DFT results

Formula	Symmetry	System	Method	Result
Ge4SeS3	P-1, no. 2	Bi_{Se} defect, ordered alloy	r2SCAN+rVV10	net atomic charge of Bi from Bader analysis, defect charge state 0 0.03 e; net atomic charge of Bi from Bader analysis, defect charge state -1 -0.10 e
Zn3MgSe4	P-43m, no. 215	Bi_{Zn} defect, ordered alloy	DFT (r2SCAN)	net atomic charge of Bi from Bader analysis, defect charge state +1 1.12 e